DFT results

Q: What does DD-RSH-CAM give for interstitial Li in PtS (P4_2/m, tetragonal)?
A: The (+1/0) defect level above the top of the valence band is 1.14 eV and the (+1/0) defect level below the bottom of the conduction band is 0.04 eV.

Task: estimate the r²SCAN with HSE06 band edges result for Sr on Ag's site in AgSnO(AsO4) (C2/c).
Answer: (+1/0) defect level above the top of the valence band 2.25 eV and (+1/0) defect level below the bottom of the conduction band 0.04 eV

Task: estimate the HSE06 result for Mo vacancy in WMoS4 (Amm2) (remark: further charges may be stable).
Answer: (0/−1) defect level above the top of the valence band 0.41 eV, (0/−1) defect level below the bottom of the conduction band 1.13 eV, (−1/−2) defect level above the top of the valence band 0.83 eV, (−1/−2) defect level below the bottom of the conduction band 0.70 eV, (−2/−3) defect level above the top of the valence band 1.42 eV and (−2/−3) defect level below the bottom of the conduction band 0.12 eV

Task: estimate the HSE06 result for the In self-interstitial in spinel In5AgS8 (remark: further charges may be stable).
Answer: (+3/+2) defect level above the top of the valence band 0.85 eV, (+3/+2) defect level below the bottom of the conduction band 0.10 eV, (+2/+1) defect level above the top of the valence band 0.90 eV, (+2/+1) defect level below the bottom of the conduction band 0.05 eV, (+1/0) defect level above the top of the valence band 0.94 eV and (+1/0) defect level below the bottom of the conduction band 0.01 eV

Q: What does r²SCAN with HSE06 band edges give for Ni on Ti's site in Ca3Ti2O7 (Cmc21)?
A: The (+3/+2) defect level above the top of the valence band is 0.24 eV, the (+3/+2) defect level below the bottom of the conduction band is 3.82 eV, the (+2/0) defect level above the top of the valence band is 0.54 eV, the (+2/0) defect level below the bottom of the conduction band is 3.53 eV, the (0/−1) defect level above the top of the valence band is 1.98 eV and the (0/−1) defect level below the bottom of the conduction band is 2.08 eV.

Q: What does r²SCAN with HSE06 band edges give for substitutional S on the F site in ZrPO4F (C2/c, monoclinic) (remark: further charges may be stable)?
A: The (+3/+2) defect level above the top of the valence band is 1.43 eV, the (+3/+2) defect level below the bottom of the conduction band is 4.71 eV, the (+2/+1) defect level above the top of the valence band is 1.57 eV, the (+2/+1) defect level below the bottom of the conduction band is 4.56 eV, the (+1/0) defect level above the top of the valence band is 1.88 eV and the (+1/0) defect level below the bottom of the conduction band is 4.25 eV.

Q: What does r²SCAN with HSE06 band edges give for the O self-interstitial in PdNa2O2 (Immm, orthorhombic) (remark: further charges may be stable)?
A: The (0/−1) defect level above the top of the valence band is 1.68 eV and the (0/−1) defect level below the bottom of the conduction band is 1.43 eV.

Q: What does r2SCAN give for B on Si's site next to Hf on Si's site in beta-Si3N4 (P63/m)?
A: The (0/−1) defect level above the top of the valence band is 0.43 eV.